Computed values

We ran r²SCAN on the point defect Mg_Zn× in Mg-Cu-Zn compound Mg₄Cu₅Zn (P4/mmm) (40-atom supercell, referenced to the pure elements) and found that its E_form is 0.10 eV.

When the point defect Hfᵢ× in Hf₂NbS₃Te₃ (P3m1) (36-atom supercell, referenced to the pure elements) is calculated with r²SCAN+D3(BJ), the E_form is -1.71 eV.

We ran PBEsol on the point defect Ir_Fe× in W-Fe-Ir compound WFeIr₆ (P4/mmm) (32-atom supercell, referenced to the pure elements) and found that its E_form is 0.72 eV.

We ran HSE06 on neutral antisite vanadium on the Ga sublattice in V-Rh-Ga compound VRh₂Ga (P4/mmm) (32-atom supercell, referenced to the pure elements) (remark: doubtful: it includes the strain energy of another functional's geometry) and found that its E_form is 0.79 eV.

When the point defect V_S× in ScSeS (P1̄) (36-atom supercell, referenced to the pure elements) is calculated with PBEsol, the E_form is 1.85 eV.

We ran HSE06 on the point defect P_Al× (site 1 of 2) in indium gallium aluminum phosphide (In₃GaAl₂P₆) (Pm) (24-atom supercell, referenced to the pure elements) (remark: doubtful: it includes the strain energy of another functional's geometry) and found that its E_form is 3.57 eV.

When the point defect Li_Se× (3-fold site) in cesium lithium thorium selenide (Cs₂Li₂ThSe₄) (C2/m) (27-atom supercell, referenced to the pure elements) is calculated with PBEsol, the E_form is 5.10 eV.

We ran r²SCAN on the point defect Sn_Ge× (next to 5 S and 1 Se) in Sn₈Ge₂S₉Se (P1) (40-atom supercell, referenced to the pure elements) (remark: doubtful: it includes the strain energy of another functional's geometry) and found that its E_form is -0.35 eV.